beta-titanium hydrogen phosphate / r2SCAN+rVV10 / vibrational free energy (50 K): 128 meV/atom / vibrational free energy (100 K): 127 meV/atom / vibrational free energy (200 K): 120 meV/atom / vibrational free energy (298 K): 108 meV/atom / vibrational free energy (600 K): 43 meV/atom / vibrational free energy (1000 K): -91 meV/atom
SrAgBiS3 (P2_1/m, No. 11) / HSE06 / electronic permittivity: 7.22 / refractive index: 2.69 / birefringence: 0.362 / reflectance below the gap: 0.209 / electronic polarisability: 23.5 Å³ per formula unit
ZnBe3O4 (I-42m, No. 121), n-type conduction / r2SCAN + SOC / highest power factor over relaxation time (300 K): 2.8 ×10¹⁰ W/(m K² s) / highest power factor over relaxation time (600 K): 7.7 ×10¹⁰ W/(m K² s) / highest power factor over relaxation time (900 K): 14 ×10¹⁰ W/(m K² s)
scheelite-type ErCrO4 / r2SCAN+U / rms displacement at 298 K (Er, c): 0.063 Å / rms displacement at 298 K (Er, perpendicular to c): 0.067 Å / rms displacement at 298 K (Cr, c): 0.074 Å / rms displacement at 298 K (Cr, perpendicular to c): 0.058 Å / rms displacement at 298 K (O, c): 0.081 Å / rms displacement at 298 K (O, perpendicular to c): 0.082 Å
cubic hafnium(IV) nitride / r²SCAN / rms displacement along one axis at 0 K (Hf): 0.027 Å / rms displacement along one axis at 0 K (N): 0.050 Å
Li2PtGa (F-43m, No. 216) / r²SCAN / vibrational free energy (50 K): 44 meV/atom / vibrational free energy (100 K): 41 meV/atom / vibrational free energy (200 K): 25 meV/atom / vibrational free energy (298 K): 0.0 meV/atom / vibrational free energy (600 K): -117 meV/atom / vibrational free energy (1000 K): -331 meV/atom
Ba2GaAlTe5 (Cmc2_1, No. 36) / r2SCAN+rVV10 / energy above hull: 76 meV/atom / cohesive energy: 3.81 eV/atom / density: 5.49 g/cm³ / formation energy with spin-orbit coupling: -1.162 eV/atom
BaSr2CaSb2O (I4mm, No. 107), absolute temperature 600 K / r2SCAN+rVV10 / median speed (heat carriers along the best direction): 1.6 km/s / median lifetime (heat carriers along the best direction): 4.2 ps
strontium metaphosphate (P2_1/c, No. 14) / r²SCAN / highest polar longitudinal frequency: 1355 cm-1
HgZn3S4 (P-43m, No. 215) / r²SCAN / electron Frohlich coupling: 0.608 / electron polaron binding: 20 meV / electron polaron mass: 0.18 m_e / hole Frohlich coupling: 1.41 / hole polaron binding: 46 meV / hole polaron mass: 1.3 m_e
Pb3GeO5 (P2_1, No. 4) / r²SCAN (remark: signs depend on the cell's orientation) / piezoelectric strain coefficient (d34): -8.6 pC/N / piezoelectric strain coefficient (d36): 4.4 pC/N
Tl3VSe4 (I-43m, No. 217) / r2SCAN+rVV10 / nearest neighbours (V–Se): 2.28 Å / nearest neighbours (Tl–Se): 3.16 Å
BaPdF4 (I4/mcm, No. 140) / r2SCAN + SOC (remark: The undoped crystal's own electrons and holes change the coefficient by 10 μV/K or more up to 10¹⁸ per cm³ at 900 K, and the second set's often at heavier doping and lower temperature too. Those values hang on the gap, and on giving electrons and holes the same relaxation time. r2SCAN usually makes a gap too narrow. HSE06 gives these bands a gap of 3.75 eV; The holes are so heavy that they may hop rather than move in bands, which the calculation assumes) / undoped conductivity over relaxation time (900 K): 0.00016 ×10¹⁸ per Ω m s
cesium hexafluorohafnate (P-3m1, No. 164), valence-band holes / HSE06 + SOC (remark: The holes are so heavy that they may hop rather than move in bands, which the calculation assumes) / Seebeck coefficient at 900 K (doping 1e+18 per cm³): 926 μV/K / Seebeck coefficient at 900 K (doping 1e+19 per cm³): 728 μV/K / Seebeck coefficient at 900 K (doping 1e+20 per cm³): 529 μV/K / Seebeck coefficient at 900 K (doping 1e+21 per cm³): 332 μV/K
CaCuP (P6_3/mmc, No. 194) / r²SCAN / rms displacement at 298 K (Ca, c): 0.085 Å / rms displacement at 298 K (Ca, perpendicular to c): 0.088 Å / rms displacement at 298 K (Cu, c): 0.095 Å / rms displacement at 298 K (Cu, perpendicular to c): 0.082 Å / rms displacement at 298 K (P, c): 0.099 Å / rms displacement at 298 K (P, perpendicular to c): 0.073 Å
AgCoCr4Se8 (F-43m) / r²SCAN / mean phonon frequency (Ag): 105 cm-1 / mean phonon frequency (Co): 173 cm-1 / mean phonon frequency (Cr): 211 cm-1 / mean phonon frequency (Se): 155 cm-1
rutile-type vanadium(II) fluoride / r2SCAN+U / highest phonon frequency: 558 cm-1 / highest longitudinal phonon frequency at gamma: 558 cm-1 / mean phonon frequency: 289 cm-1 / Debye temperature of the mean phonon frequency: 555 K / widest phonon gap: 0 cm-1 / zero point energy: 53.8 meV/atom
Mg6CoMnO8 (P4/mmm, No. 123) / r2SCAN+U / rms displacement along one axis at 0 K (Mg): 0.048 Å / rms displacement along one axis at 0 K (Co): 0.038 Å / rms displacement along one axis at 0 K (Mn): 0.039 Å / rms displacement along one axis at 0 K (O): 0.052 Å
Rh2O3 (R-3c) / r²SCAN / volume: 10.6 Å³ per atom
MgAl2Te4 (I-4) / r2SCAN+rVV10 / highest phonon frequency: 349 cm-1 / highest longitudinal phonon frequency at gamma: 345 cm-1 / mean phonon frequency: 169 cm-1 / Debye temperature of the mean phonon frequency: 325 K / widest phonon gap: 94 cm-1 / zero point energy: 31.5 meV/atom
Ba2LaInO5 (Cmc2_1, No. 36) / r²SCAN (remark: signs depend on the cell's orientation) / Pockels coefficient (r42): -1.09 pm/V / Pockels coefficient (r13): 0.89 pm/V / Pockels coefficient (r51): 0.81 pm/V / Pockels coefficient (r23): -0.34 pm/V / Pockels coefficient (r33): -0.09 pm/V
sodium manganese silicate (Pc, No. 7) / r2SCAN+U / highest phonon frequency: 978 cm-1 / highest longitudinal phonon frequency at gamma: 975 cm-1 / mean phonon frequency: 381 cm-1 / Debye temperature of the mean phonon frequency: 730 K / widest phonon gap: 264 cm-1 / zero point energy: 70.8 meV/atom
Y3AlS6 (Cmc2_1, No. 36) / r²SCAN / largest longitudinal e: 0.07 C/m² / largest longitudinal d: 1.2 pC/N / largest shear d: 2.7 pC/N / size of hydrostatic d: 1.4 pC/N / largest longitudinal g: 10.5 mV m/N / largest thickness coupling k2: 0.1 %
theta-copper dialuminide (I4/mcm, No. 140), absolute temperature 600 K / r²SCAN / median free path (heat carriers): 10 nm / median speed (heat carriers): 3.1 km/s / median lifetime (heat carriers): 3.0 ps
Mg2GaCr3S8 (R-3m, No. 166), absolute temperature 600 K / r²SCAN / frequency below which heat is carried (50%): 54 cm-1 / frequency below which heat is carried (90%): 160 cm-1
CdZnSe2 (R3m, No. 160) / HSE06 + SOC / undoped Seebeck coefficient (a, 900 K): -584 μV/K / undoped Seebeck coefficient (c, 900 K): -795 μV/K
double perovskite Sr2ScSbO6 (P2_1/c, No. 14), absolute temperature 600 K / r²SCAN / lattice thermal conductivity (a): 2.0 W/(m K) / lattice thermal conductivity (b): 2.1 W/(m K) / lattice thermal conductivity (c): 1.9 W/(m K)
Ba2SiSe4 (P21/m), electrons / r2SCAN + SOC / highest power factor over relaxation time (300 K): 9.1 ×10¹⁰ W/(m K² s) / highest power factor over relaxation time (600 K): 21 ×10¹⁰ W/(m K² s) / highest power factor over relaxation time (900 K): 33 ×10¹⁰ W/(m K² s)
Cu3TaTe3Se (R3m) / r2SCAN+rVV10 / rms displacement along one axis at 298 K (Cu): 0.117 Å / rms displacement along one axis at 298 K (Ta): 0.083 Å / rms displacement along one axis at 298 K (Te): 0.101 Å / rms displacement along one axis at 298 K (Se): 0.102 Å
Cs3CoCl5 (I4/mcm, No. 140) / r2SCAN+U+rVV10 / isochoric specific heat at 298 K: 0.340 J/(g K)
NbAs (I41md) / r2SCAN + SOC (remark: The undoped crystal's own electrons and holes change the coefficient by 10 μV/K or more up to 10²⁰ per cm³ at 300 K, up to 10²⁰ at 600 K and up to 10²¹ at 900 K, and the second set's often at heavier doping and lower temperature too. Those values, of which some even have their sign reversed, hang on the overlap, and on giving electrons and holes the same relaxation time. r2SCAN can close a real gap. HSE06 gives these bands no gap) / undoped Seebeck coefficient with scattering by density of states (300 K): 21 μV/K / undoped Seebeck coefficient with scattering by density of states (600 K): 20 μV/K / undoped Seebeck coefficient with scattering by density of states (900 K): 19 μV/K
pyrostilpnite silver thioantimonite, valence-band holes / r2SCAN + SOC / Seebeck coefficient at 600 K (doping 1e+18 per cm³): 720 μV/K / Seebeck coefficient at 600 K (doping 1e+19 per cm³): 522 μV/K / Seebeck coefficient at 600 K (doping 1e+20 per cm³): 324 μV/K / Seebeck coefficient at 600 K (doping 1e+21 per cm³): 132 μV/K